DFT results

Q: What does r2SCAN meta-GGA give for Pd4Cu (space group I4/mmm)?
A: The spin-wave stiffness constant D is 525 meV Å² and the exchange stiffness is 3.2 pJ/m.

Q: What does r2SCAN meta-GGA give for Y3Pt2AuZn3 (space group P-62m)?
A: The electric field gradient V_zz at Pt is 29.1 ×10²¹ V/m², the η of the EFG at Pt is 0.00, the electric field gradient V_zz at Au is 5.93 ×10²¹ V/m² and the η of the EFG at Au is 0.00.

Task: estimate the r2SCAN meta-GGA result for Ir1 K3 O6 Pb1 (space group R3̄c, no. 167).
Answer: electric field gradient V_zz at Ir -28.4 ×10²¹ V/m², η of the EFG at Ir 0.00, absolute value of the nuclear quadrupole coupling constant of iridium 560 MHz and position of the highest-frequency peak in the iridium NQR spectrum 280 MHz

Q: What does r²SCAN+rVV10 with HSE06 band edges give for a PbS(110)/tetragonal HfO₂(100) stack (remark: this method missed its lab check)?
A: The conduction band offset of PbS with respect to HfO₂ is -3.28 eV.